monoclinic HfO2 [P21/c], oxygen divacancy, 4-fold Hf-coordinated O site (mean distance 2.20 Å) and 4-fold Hf-coordinated O site (mean distance 2.20 Å), total magnetic moment 0 μB for q = 0 and 1 μB for q = -1, metastable configuration for q = 0 | HSE06 hybrid DFT | mass-weighted displacement ΔQ between the charge states (0/-1): 2.39 amu^½ Å | largest displacement of an atom between the charge states (0/-1): 0.10 Å